formula  symmetry  case  theory  remark  result
LaPdTl  P-62m, hexagonal  -  r²SCAN  without LO-TO splitting  highest phonon wavenumber at q = 0 (without LO–TO splitting) 130 1/cm
sulfospurrite (calcium sulfosilicate)  -  -  r²SCAN  -  average on-site force constant of Ca 137 N/m; average on-site force constant of Si 738 N/m; average on-site force constant of S 1253 N/m; average on-site force constant of O 299 N/m
F5InTi  Immm, orthorhombic  p-type transport  r2SCAN+U+SOC  -  Seebeck coefficient S at T = 600 K and doping concentration 1e+18 cm⁻³ 668 uV/K; Seebeck coefficient S at T = 600 K and doping concentration 1e+19 cm⁻³ 470 uV/K; Seebeck coefficient S at T = 600 K and doping concentration 1e+20 cm⁻³ 276 uV/K; Seebeck coefficient S at T = 600 K and doping concentration 1e+21 cm⁻³ 104 uV/K
NaNbO2  P63/mmc  -  r²SCAN  -  cV(298 K) 0.517 J/g·K
F6TcTl2  P-3m1, trigonal  -  r²SCAN  -  one-dimensional rms displacement of Tl atoms at 298 K 0.169 angstrom; one-dimensional rms displacement of Tc atoms at 298 K 0.117 angstrom; one-dimensional rms displacement of F atoms at 298 K 0.168 angstrom
Mo9Se11  P6_3/m, hexagonal  -  r²SCAN  -  average on-site force constant of Mo 235 N/m; average on-site force constant of Se 130 N/m
Sb2Se  P-3m1, trigonal  -  r2SCAN+rVV10  -  average phonon frequency ⟨ω⟩ 103 1/cm; Debye temperature from the mean phonon frequency 197 K; widest gap in the phonon density of states 0 1/cm; E_ZPE 19.1 meV/atom; cV(298 K) 0.226 J/g·K
VN (vanadium nitride)  I4_1md, tetragonal  -  r2SCAN+SOC  The undoped crystal's own electrons and holes change the coefficient by 10 μV/K or more up to 10¹⁹ per cm³ at 300 K, up to 10²⁰ at 600 K and up to 10²⁰ at 900 K, and the second set's often at heavier doping and lower temperature too. Those values hang on the gap, and on giving electrons and holes the same relaxation time. r2SCAN usually makes a gap too narrow. HSE06 gives these bands a gap of 0.34 eV  undoped thermopower at room temperature with ∇T along a 114 uV/K; undoped thermopower at 600 K with ∇T along a 58 uV/K; undoped thermopower at 900 K with ∇T along a 42 uV/K; undoped thermopower at room temperature with ∇T along c -11 uV/K; undoped thermopower at 600 K with ∇T along c -3 uV/K; undoped thermopower at 900 K with ∇T along c 4 uV/K
FNSi2Sr6  Fm-3m, cubic  -  r2SCAN+SOC  The undoped crystal's own electrons and holes change the coefficient by 10 μV/K or more up to 10¹⁹ per cm³ at 600 K and up to 10¹⁹ at 900 K, and the second set's often at heavier doping and lower temperature too. Those values hang on the gap, and on giving electrons and holes the same relaxation time. r2SCAN usually makes a gap too narrow. HSE06 gives these bands a gap of 0.38 eV  Seebeck coefficient at zero doping and 300 K with 1/τ(E) ∝ DOS(E) -89 uV/K; Seebeck coefficient at zero doping and 600 K with 1/τ(E) ∝ DOS(E) -6 uV/K; Seebeck coefficient at zero doping and 900 K with 1/τ(E) ∝ DOS(E) 13 uV/K
BaSe3 (barium triselenide)  P-42_1m, tetragonal  300 K  r2SCAN+rVV10  -  heat-carrier mean free path (median) 15 nm; median group velocity vg of the heat carriers 1.8 km s⁻¹; median relaxation time of heat-carrying phonons 7.3 ps
SnHPO3 (tin(II) phosphite)  Cc, monoclinic  conduction electrons  HSE06+SOC  -  Seebeck coefficient S at T = 900 K and doping concentration 1e+18 cm⁻³ -790 uV/K; Seebeck coefficient S at T = 900 K and doping concentration 1e+19 cm⁻³ -592 uV/K; Seebeck coefficient S at T = 900 K and doping concentration 1e+20 cm⁻³ -394 uV/K; Seebeck coefficient S at T = 900 K and doping concentration 1e+21 cm⁻³ -198 uV/K
O2Sb2Se3Sr2  C2/m, monoclinic  -  HSE06+SOC  -  intrinsic carrier concentration at 600 K 7.6e+14 cm^-3; intrinsic carrier concentration at 900 K 6.3e+16 cm^-3